With r2SCAN, we obtain for Ta4Nb3Au2 (C2/m) a principal EFG component V_zz at the Au site of 14.4 ×10²¹ V/m², an electric field gradient asymmetry η at the gold nucleus of 0.31, an Au quadrupolar coupling constant C_Q (absolute value) of 191 MHz and a highest NQR transition frequency for Au of 96.9 MHz.

With r²SCAN+SOC, we obtain for ordered Cs0.5K0.5FeS2 (C2) a magnetic anisotropy constant K of 0.0002 MJ/m³ and a magnetocrystalline anisotropy (MCA) of 0.0001 meV per magnetic atom.

Calculations on melt-quenched amorphous SbTeS (atomic ratio Sb:Te:S = 21:14:65) with r²SCAN with HSE06's shift yield a computed optical band gap E_g from the Tauc plot of 1.594 eV and a n(1550 nm) of 2.640.

With r²SCAN with HSE06 band edges, we obtain for aluminum substituting for tin in BaSnF6 (R-3) (defect formation energy minimized over growth conditions) (remark: further charges may be stable) a defect formation energy at the valence band maximum (q = 0) of 0.70 eV.

With r²SCAN+SOC, we obtain for holes in the valence band of Ba2MgGe2O7 (P-42_1m) (remark: The holes are so heavy that they may hop rather than move in bands, which the calculation assumes) a peak relaxation-time-normalized power factor at 600 K of 8.6 ×10¹⁰ W/(m K² s) and a peak relaxation-time-normalized power factor at 900 K of 8.5 ×10¹⁰ W/(m K² s).

Calculations on Ba3Sr2As3 (P63/mcm) with r²SCAN+rVV10 yield an ab-plane effective electron mass of 0.53 m₀ and an effective electron mass in the c direction of 0.28 m₀.

With r²SCAN+SOC, we obtain for Ti4MnPd (P4/mmm) a magnetic anisotropy constant K of 0.0061 MJ/m³ and a magnetocrystalline anisotropy (MCA) of 0.0036 meV per magnetic atom.

Calculations on TiCoPt2 (P4/mmm) with r²SCAN+SOC yield a m_orb(Ti) for M ∥ c of -0.010 μ_B and a m_L(Co) with spins along the a direction of 0.044 μ_B.

With r²SCAN with HSE06 band edges, we obtain for aluminum substituting for silicon in SiO2 (I-42d) (remark: further charges may be stable) an E_rel (e⁻ capture at q = 0) of 1.53 eV.

With r2SCAN, we obtain for Sr2Ir3PtGa4 (P-4m2) a principal EFG component V_zz at the Pt site of 27.3 ×10²¹ V/m² and an electric field gradient asymmetry η at the platinum nucleus of 0.00.

Calculations on chlorine substituting for oxygen in Sn5W8O22 (P6_3/m) (2a site (0, 0, 0.25), most favorable growth conditions for the defect) with r²SCAN with HSE06 band edges (remark: further charges may be stable) yield a defect formation energy at mid-gap of 0.71 eV.

Calculations on CaLaB (Cmcm) with r2SCAN yield a computed band gap of 0.00 eV.

Calculations on a-ZrPtP (atomic ratio Zr:Pt:P = 50:35:15) with r2SCAN (remark: a learned potential made the glass; the density missed its lab check) yield a tensile modulus of 92.907 GPa, a mean coordination by solid-angle shells of 11.485 and a mean bond length by solid-angle shells of 2.975 Å.

Calculations on zirconium substituting for scandium in AgScSe2 (P-3m1) with HSE06 (remark: further charges may be stable) yield an ε(+/0) − E_v of 1.32 eV and an E_c − ε(+/0) of 0.20 eV.

Calculations on Mg14MnFeO16 (Pmmm) with r2SCAN yield a lowest magnon velocity of 0.77 km s⁻¹.

With r2SCAN, we obtain for Ga2SeS2 (Cc) a hole polaron effective mass of 2.2 m₀.

With r²SCAN with HSE06 band edges, we obtain for a niobium self-interstitial in ferroelectric LiNbO3 a zero-phonon line for hole capture in charge state +4 of 3.91 eV, a Franck–Condon relaxation energy on hole trapping by the +4 charge state of 0.86 eV, a mean phonon energy ħω for hole capture at q = +4 of 74 meV, a vertical emission energy for radiative hole capture by the +4 state of 3.05 eV and an emission linewidth at 300 K for hole capture by the +4 charge state of 0.63 eV.

With r²SCAN+rVV10 with HSE06 band edges, we obtain for O vacancy in Au2(SeO3)2(SeO4) (Cmc21) (site 4a at 0 0.29 0.81, in equilibrium with the phases into which the crystal would decompose) (remark: further charges may be stable) a defect formation energy at mid-gap of 0.42 eV.

Calculations on holes in Mg4CdSe5 (P3m1) with HSE06+SOC yield a peak relaxation-time-normalized power factor at 300 K of 1.9 ×10¹⁰ W/(m K² s), a peak relaxation-time-normalized power factor at 600 K of 6.0 ×10¹⁰ W/(m K² s) and a peak relaxation-time-normalized power factor at 900 K of 11 ×10¹⁰ W/(m K² s).

Calculations on ordered W0.75Mo0.25Te0.5Se1.5 (P-6m2) with HSE06+SOC yield an undoped c-axis Seebeck coefficient at 600 K of -1066 μV K⁻¹ and an undoped c-axis Seebeck coefficient at 900 K of -798 μV K⁻¹.

Calculations on the Mössbauer signal from 197Au nuclei in ZrPd12Au6 (R-3) with r2SCAN yield a quadrupolar splitting for Au of 0.19 mm/s, a principal EFG component V_zz at the Au site of 1.53 ×10²¹ V/m² and an electric field gradient asymmetry η at the gold nucleus of 0.98.

With r2SCAN, we obtain for the Mössbauer signal from 197Au nuclei in PrAuSn (P6_3mc) a quadrupolar splitting for Au of 1.16 mm/s, a principal EFG component V_zz at the Au site of 10.9 ×10²¹ V/m² and an electric field gradient asymmetry η at the gold nucleus of 0.00.

Calculations on Co on Al's site in amorphous AlN (mean over sites) with HSE06 (remark: this method failed its lab check in oxides; a learned potential made the glass) yield a U_eff = E(q+1) + E(q−1) − 2E(q) at q = -1 of 2.44 eV.

Calculations on Ca5In2N4 (Cmce) with r2SCAN yield an ω_p of 2.20 eV, a Fermi velocity v_F (rms) of 4.57 ×10⁵ m/s, a resistivity–mean free path product (ρλ) of 54.8 ×10⁻¹⁶ Ω m², a ħω_p,min of 0.23 eV, an ω_p,max of 3.75 eV and a product of resistivity and electron mean free path along the most favourable axis of 18.8 ×10⁻¹⁶ Ω m².